First-principles data

Within PBEsol, CdCu<sub>3</sub>SnSiO<sub>8</sub> (R3m) ((0001) in-plane biaxial strain of -3%) (remark: doubtful: the gap is so narrow that the bands may be inverted) is found to have a direction-averaged hole mass m<sub>h</sub> (harmonic mean) of 1.853 m0.

Sr<sub>2</sub>LaTaO<sub>6</sub> (R-3) was studied in PBEsol, where its elastic stiffness coefficient c<sub>33</sub> equals 184.4 GPa, its elastic stiffness coefficient c<sub>44</sub> equals 33.51 GPa, its polycrystalline Poisson's ratio ν (Hill average) equals 0.344, its isotropic aggregate V<sub>P</sub> equals 5.388 km s⁻¹, its isotropic aggregate V<sub>S</sub> equals 2.625 km s⁻¹ and its Θ<sub>D</sub> (elastic) equals 355.4 K.

gamma-Ge<sub>3</sub>N<sub>4</sub> (Fd-3m) ((001) in-plane biaxial strain of -0.75%) was studied in PBE+D3(BJ), where its volume per atom equals 10.1 Å³ per atom.

Within vdW-DF-C09, HfNbTiN<sub>3</sub> (Imm2) is found to have an E<sub>form</sub> of -2.01 eV atom⁻¹.